Simulation summary

## BaPuN$_{2}$ (#166)
PET-OMat, on slabs that it relaxed and DFT didn't results
Wulff-averaged surface energy from slabs optimized solely with a machine-learned force field: 0.33 J m⁻²
fraction of the equilibrium crystal shape covered by its dominant {hkl} family, from slabs relaxed only with a machine-learning potential: 64 %
equilibrium crystal shape (ECS) flatness with MLFF-only slab relaxation: 1.02
equilibrium morphology elongation from slabs optimized solely with a machine-learned force field: 1
Wulff shape sphericity from slabs relaxed only with a machine-learned potential: 0.88

## tetragonal LaVO$_{4}$ (#141)
PET-OMat, on slabs that it relaxed and DFT didn't results
Wulff-averaged surface energy from slabs optimized solely with a machine-learned force field: 0.52 J m⁻²
fraction of the equilibrium crystal shape covered by its dominant {hkl} family, from slabs relaxed only with a machine-learning potential: 68 %
equilibrium crystal shape (ECS) flatness with MLFF-only slab relaxation: 1
equilibrium morphology elongation from slabs optimized solely with a machine-learned force field: 1.85
Wulff shape sphericity from slabs relaxed only with a machine-learned potential: 0.83

## BaCd (#221), face: (1 0 0)
PET-OMat, on slabs that it relaxed and DFT didn't results
Wulff-averaged surface energy from slabs optimized solely with a machine-learned force field: 0.31 J m⁻²
fraction of the equilibrium crystal shape covered by its dominant {hkl} family, from slabs relaxed only with a machine-learning potential: 100 %
equilibrium crystal shape (ECS) flatness with MLFF-only slab relaxation: 1
equilibrium morphology elongation from slabs optimized solely with a machine-learned force field: 1
Wulff shape sphericity from slabs relaxed only with a machine-learned potential: 0.90
{100} area fraction of the Wulff shape (slabs relaxed by MLIP only): 0.0 %

## K$_{2}$Si$_{4}$O$_{9}$ (#147), face: (0 0 1)
PET-OMat, on slabs that it relaxed and DFT didn't results
Wulff-averaged surface energy from slabs optimized solely with a machine-learned force field: 0.46 J m⁻²
fraction of the equilibrium crystal shape covered by its dominant {hkl} family, from slabs relaxed only with a machine-learning potential: 68 %
equilibrium crystal shape (ECS) flatness with MLFF-only slab relaxation: 3.99
equilibrium morphology elongation from slabs optimized solely with a machine-learned force field: 1
Wulff shape sphericity from slabs relaxed only with a machine-learned potential: 0.67
{001} area fraction of the Wulff shape (slabs relaxed by MLIP only): 68 %

## NaSb(BO3)2 (R-3), face: (0 0 1)
PET-OMat, on slabs that it relaxed and DFT didn't results
Wulff-averaged surface energy from slabs optimized solely with a machine-learned force field: 0.58 J m⁻²
fraction of the equilibrium crystal shape covered by its dominant {hkl} family, from slabs relaxed only with a machine-learning potential: 63 %
equilibrium crystal shape (ECS) flatness with MLFF-only slab relaxation: 1.6
equilibrium morphology elongation from slabs optimized solely with a machine-learned force field: 1
Wulff shape sphericity from slabs relaxed only with a machine-learned potential: 0.83
{001} area fraction of the Wulff shape (slabs relaxed by MLIP only): 34 %

## double perovskite Ba$_{2}$MgTeO$_{6}$
PET-OMat, on slabs that it relaxed and DFT didn't results
Wulff-averaged surface energy from slabs optimized solely with a machine-learned force field: 0.99 J m⁻²
fraction of the equilibrium crystal shape covered by its dominant {hkl} family, from slabs relaxed only with a machine-learning potential: 48 %
equilibrium crystal shape (ECS) flatness with MLFF-only slab relaxation: 1
equilibrium morphology elongation from slabs optimized solely with a machine-learned force field: 1
Wulff shape sphericity from slabs relaxed only with a machine-learned potential: 0.97

## Ta$_{2}$N$_{3}$F (#12)
PET-OMat, on slabs that it relaxed and DFT didn't results
Wulff-averaged surface energy from slabs optimized solely with a machine-learned force field: 0.52 J m⁻²
fraction of the equilibrium crystal shape covered by its dominant {hkl} family, from slabs relaxed only with a machine-learning potential: 63 %
equilibrium crystal shape (ECS) flatness with MLFF-only slab relaxation: 3.01
equilibrium morphology elongation from slabs optimized solely with a machine-learned force field: 1.23
Wulff shape sphericity from slabs relaxed only with a machine-learned potential: 0.70